Simulation summary

Crystal; Case; Functional; Remark; Result
bare Mo(110); "reaction [CH3S]* + Mo(CO)6 → [CH3S]Mo(CO)5* + CO at a full inhibitor layer of methanethiol (bound by MeSH → CH3S* + ½ H2; 7.8 per nm²), 1.54 nm² cell"; r2SCAN+rVV10; "not checked against measurements; a product has no bond to the surface, and might desorb"; "final-state energy with products adsorbed, relative to reactants at infinite separation 0.90 eV; reaction energy to the fully separated products, referenced to the separated reactants 1.08 eV"
amorphous SiO2 with 4.1 OH per nm²; "reaction O-H* + Zr(NMe2)4 → O-Zr(NMe2)3* + HNMe2 (Zr(NMe2)4 = tetrakis(dimethylamido)zirconium) at a full inhibitor layer of acetic acid (bound by AcOH + OH* → C2H3O2* + H2O; 3.4 per nm²), less one molecule per cell,, 1.45 nm² cell"; rev-vdW-DF2//r2SCAN+rVV10; "not checked against measurements; one patch of a glass that a learned potential made; the slab has a lower form"; "final-state energy with products adsorbed, relative to reactants at infinite separation -2.14 eV; reaction energy to the fully separated products, referenced to the separated reactants -1.35 eV"
clean Ru(0001); "reaction MoO2Cl2 → MoOCl2* + O* at a full inhibitor layer of trimethoxy(propyl)silane (bound by Si(nPr)(OMe)3 → SiC6H15O3* + ½ H2; 1.9 per nm²), 1.57 nm² supercell"; r2SCAN+rVV10; "not checked against measurements; the inhibitors move aside, over an unknown barrier"; final-state energy with products adsorbed, relative to reactants at infinite separation -2.82 eV
amorphous HfO2 with 6.7 OH per nm²; "reaction [C5H7O2]* + Ru(tmm)(CO)3 → [C5H7O2]Ru(tmm)(CO)2* + CO (Ru(tmm)(CO)3 = tricarbonyl(trimethylenemethane)ruthenium) at a full inhibitor layer of acetylacetone (enol) (bound by Hacac + OH* → C5H7O2* + H2O; 3.3 per nm²), less one molecule per cell,, 1.19 nm² cell"; optB88-vdW//r2SCAN+rVV10; "not checked against measurements; one patch of a glass that a learned potential made"; "final-state energy with products adsorbed, relative to reactants at infinite separation 0.63 eV; reaction energy to the fully separated products, referenced to the separated reactants 0.83 eV"
reaction WH2(Cp)* → WH(Cp)* + H* on W(110); -; r2SCAN+rVV10//rev-vdW-DF2; this method puts whole depositions too far uphill; ΔE_rxn (species adsorbed separately) -0.24 eV
reaction AlH(Me-amd)* → Al(Me-amd)* + H* on Ir(111); Me-amd: N,N'-dimethylacetamidinate; RPBE//rev-vdW-DF2; "this method puts whole depositions too far uphill; a bond is so stretched that an adsorbate may be little more than its pieces"; ΔE_rxn (species adsorbed separately) 0.11 eV
decomposition of CH₃OH* into CH₃* + OH* on the Si-terminated (021) facet of TiSi₂ in the C49 structure (cell axes a < c < b); -; RPBE//rev-vdW-DF2; not checked against measurements; ΔE_rxn (species adsorbed separately) -1.91 eV
amorphous Si3N4 with 4.3 NH2 and 4.3 NH per nm²; "reaction Mo(C6H6)2 → Mo(C6H6)* + C6H6 at a full inhibitor layer of acetic acid (bound by AcOH + NH2* → C2H3O2* + NH3; 4.3 per nm²), 1.16 nm² cell"; HSE06-D3(BJ)//r2SCAN+rVV10; "not checked against measurements; a structure isn't fully relaxed; its edge-sharing tetrahedra may be unusually reactive; one patch of a glass that a learned potential made; the slab has a lower form"; reaction energy to the fully separated products, referenced to the separated reactants 1.37 eV